## amorphous SiO2 with 4.1 OH per nm², band of the rock of CH3 bonded to O (mixed with the bend of OH bonded to Si; 7 modes per cell) at the reacting site before the step O-H* + O-Hf(OMe)3* → (O)2Hf(OMe)2* + MeOH (earlier: Hf(OMe)4 monomer binds at O-H and loses OMe as MeOH), 1.5 nm² cell
r²SCAN+rVV10 results
remark: not checked against measurements; one small patch, and a learned potential made the glass
infrared intensity (per cell, field normal to the surface): 190 km/mol

## Ru(0001), with a quarter layer of O in hcp hollows (2×2), band of the bend of CH bonded to two C and Pt (mixed with the C-C stretch of CH bonded to two C and Pt; the 3rd highest in wavenumber of 7 such; 2 modes per cell) at the reacting site after the step Pt(MeCp)Me3 → Pt(MeCp)Me2* + Me*, 1.0 nm² cell
r²SCAN+rVV10 results
remark: not checked against measurements; the product may have lower forms
infrared intensity (per cell, field normal to the surface): 1.8 km/mol

## hydroxylated monoclinic HfO2(-111), with 2.3 terminal OH and 2.3 bridging OH per nm², band of the bend of OH bonded to two Hf (the 2nd highest in wavenumber of 3 such; one mode per cell) at the reacting site before the step O-H* + HfCp2Cl2 → O-Hf(C5H5)2Cl* + HCl, 1.3 nm² cell
rev-vdW-DF2 results
remark: not checked against measurements; other bonds also changed, which the equation doesn't show
infrared intensity (per cell, field normal to the surface): 52 km/mol

## OH-modified Si(111) with one Si–OH bond at every surface Si atom, band of the O-H stretch of OH bonded to Si (one mode per cell) at the reacting site after the step O-H* + MoO2Cl2 → O-MoO2Cl* + HCl, 1.2 nm² cell
rev-vdW-DF2 results
remark: not checked against measurements; an idealized termination; the product may have lower forms
infrared intensity (per cell, field normal to the surface): 10 km/mol

## surface-hydroxylated α-Al$_{2}$O$_{3}$(0001) with bridge-bonded OH at an areal density of 15.3 nm⁻², band of the rock of CH2 bonded to C and Si (mixed with the Si-C stretch of CH2 bonded to C and Si; the lower in wavenumber of 2 such; one mode per cell) at the reacting site after the step O-H* + Si(nPr)Cl3 → O-Si(nPr)Cl2* + HCl, 1.4 nm² cell
DFT (PBEsol) results
remark: not checked against measurements; the product may have lower forms; rough, from few k-points
infrared intensity (per cell, summed over both in-plane directions): 45 km/mol

## a-Si$_{3}$N$_{4}$ surface (4.3 NH$_{2}$ nm⁻², 4.3 NH nm⁻²), band of the symmetric N-H stretch of weakly hydrogen-bonded NH2 bonded to Hf and Si (mixed with the symmetric N-H stretch of weakly hydrogen-bonded NH2 bonded to Si; one mode per cell) at the reacting site after the step N-H* + HfCl4 → N-HfCl3* + HCl, 1.2 nm² cell
DFT (PBEsol) results
remark: not checked against measurements; one small patch, and a learned potential made the glass; the product may have lower forms
infrared intensity (per cell, field normal to the surface): 1.1 km/mol

## amorphous InGaZnO4 with 6.9 OH per nm², band of the antisymmetric Mo-O stretch of O bonded to Mo (one mode per cell) at the reacting site before the step O-H* + O-MoO2Cl* → (O)2MoO2* + HCl (earlier: MoO2Cl2 binds at O-H and loses Cl as HCl), 1.2 nm² cell
DFT (PBEsol) results
remark: not checked against measurements; one small patch, and a learned potential made the glass; rough, from few k-points
infrared intensity (per cell, summed over both in-plane directions): 460 km/mol

## pristine Mo(110), band of the skeletal bend at Si bonded to three F and Mo (mixed with the Mo-F stretch of F bonded to Mo and Si; the lower in wavenumber of 2 such; one mode per cell) at the reacting site before the step F* + SiF3* → SiF4 (earlier: SiF4 dissociates at its bond to F), 1.1 nm² cell
r²SCAN+rVV10 results
remark: not checked against measurements
infrared intensity (per cell, field normal to the surface): 0.0 km/mol